{"formula": "MgSc3Pt2", "sg": "Pmc2_1", "case": "V_Pt^0 (next to 4 Mg and 5 Sc), calculated in a cell of 24 atoms", "xc": "r²SCAN+D3(BJ)", "N(E) within ~0.4 eV of E_F [states/eV per atom]": 0.843}
{"formula": "Rh3NiAl4", "sg": "P4/mmm", "case": "Cu substituting for Rh (14-fold site), 1 in 12", "xc": "DFT-r2SCAN", "N(E) within ~0.4 eV of E_F [states/eV per atom]": 0.337}
{"formula": "Pd5ZnBi", "sg": "P4/mmm", "case": "P_Bi, substituted fraction x = 1/4", "xc": "r²SCAN+SOC", "N(E) within ~0.4 eV of E_F [states/eV per atom]": 0.486}
{"formula": "LaScP", "sg": "I4/mmm", "xc": "DFT-r2SCAN", "N(E) within ~0.4 eV of E_F [states/eV per atom]": 1.113}
{"formula": "FePd2Ni5", "sg": "Pbam", "xc": "HISS", "remark": "doubtful: the cells may be in different spin or electronic states, so their differences needn't come from the stated change", "N(E) within ~0.4 eV of E_F [states/eV per atom]": 0.226, "spin polarization ratio near the Fermi energy [%]": -24.33}
{"formula": "CaPd3Bi", "sg": "Imma", "case": "neutral Bi-on-Ca antisite, 30-atom cell", "xc": "optB88-vdW", "N(E) within ~0.4 eV of E_F [states/eV per atom]": 0.485}
{"formula": "Sc3MnAl3Si2", "sg": "P31m", "xc": "DFT (LDA)", "remark": "not the ground state", "N(E) within ~0.4 eV of E_F [states/eV per atom]": 0.571, "spin polarization ratio near the Fermi energy [%]": -44.63, "largest local magnetic moment (spin contribution) [μ_B]": 1.437}
{"formula": "Sn4Si4CGe7", "sg": "Pm", "case": "neutral Sn vacancy (site 2 of 4), 32-atom cell", "xc": "DFT (LDA)", "N(E) within ~0.4 eV of E_F [states/eV per atom]": 0.223}
{"formula": "LaIr2Al3", "sg": "Cmcm", "case": "Al_La^0, calculated in a cell of 24 atoms", "xc": "OFR2", "N(E) within ~0.4 eV of E_F [states/eV per atom]": 0.443}
{"formula": "La2Rh3GaSi4", "sg": "P-4m2", "case": "Si_i^0, calculated in a cell of 30 atoms", "xc": "DFT-r2SCAN", "N(E) within ~0.4 eV of E_F [states/eV per atom]": 0.433}
{"formula": "SrPd3Au2", "sg": "P6/mmm", "xc": "r²SCAN+SOC", "N(E) within ~0.4 eV of E_F [states/eV per atom]": 0.543}
{"formula": "MgScAu", "sg": "P-62m", "case": "Pt substituting for Au (next to 3 Mg and 6 Sc), 1 in 9", "xc": "r²SCAN+SOC", "N(E) within ~0.4 eV of E_F [states/eV per atom]": 0.740}
{"formula": "Ca3Cu3Zn8", "sg": "C2/m", "case": "V_Zn^0 (5-fold site), calculated in a cell of 28 atoms", "xc": "DFT-r2SCAN", "N(E) within ~0.4 eV of E_F [states/eV per atom]": 0.413}
{"formula": "Ta2RuPt", "sg": "I4/mmm", "case": "Mo_Ru, substituted fraction x = 1/8", "xc": "DFT-PBEsol", "N(E) within ~0.4 eV of E_F [states/eV per atom]": 0.763}
{"formula": "La2Cu2GeSn", "sg": "P-6m2", "xc": "DFT-HSE06", "N(E) within ~0.4 eV of E_F [states/eV per atom]": 0.225}
{"formula": "LaRhGa", "sg": "P4/nmm", "case": "Ge_Ga, substituted fraction x = 1/8", "xc": "HISS", "N(E) within ~0.4 eV of E_F [states/eV per atom]": 0.522}
{"formula": "SrCa2Pt9", "sg": "R-3m", "case": "Ta_Sr, substituted fraction x = 1/4", "xc": "DFT-r2SCAN", "N(E) within ~0.4 eV of E_F [states/eV per atom]": 0.550}
{"formula": "Ta2WAlC2", "sg": "P3m1", "case": "Hf substituting for Ta (site 3 of 4), 1 in 16", "xc": "DFT-r2SCAN", "remark": "doubtful: the cells may differ in a second way, such as a distortion that only some of them made, so their differences needn't come from the stated change", "N(E) within ~0.4 eV of E_F [states/eV per atom]": 0.323}
{"formula": "TiTaN", "sg": "P3m1", "case": "C_N, substituted fraction x = 1/9", "xc": "HSE12s+SOC", "N(E) within ~0.4 eV of E_F [states/eV per atom]": 0.188}
{"formula": "Zr5Sn3N", "sg": "P63/mcm", "case": "neutral Zr vacancy (8-fold site), 36-atom cell", "xc": "DFT-PBEsol", "N(E) within ~0.4 eV of E_F [states/eV per atom]": 0.583}
{"formula": "Mn2AlB2 MAB phase", "case": "W_Mn, substituted fraction x = 1/10", "xc": "DFT-r2SCAN", "N(E) within ~0.4 eV of E_F [states/eV per atom]": 0.418, "spin polarization ratio near the Fermi energy [%]": 27.53, "net μ_spin per cell [μ_B]": 3.725, "largest local magnetic moment (spin contribution) [μ_B]": 1.085}
{"formula": "Sc5Te3", "sg": "P6_3/mcm", "xc": "DFT (LDA)", "N(E) within ~0.4 eV of E_F [states/eV per atom]": 0.896}
{"formula": "PtPd4Bi", "sg": "C2/m", "case": "Sn_Bi, substituted fraction x = 1/6", "xc": "DFT-r2SCAN", "N(E) within ~0.4 eV of E_F [states/eV per atom]": 0.736}
{"formula": "Pb2ZnReO6", "sg": "I4/m", "xc": "DFT-r2SCAN", "N(E) within ~0.4 eV of E_F [states/eV per atom]": 0.286, "spin polarization ratio near the Fermi energy [%]": 82.82, "largest local magnetic moment (spin contribution) [μ_B]": 0.850}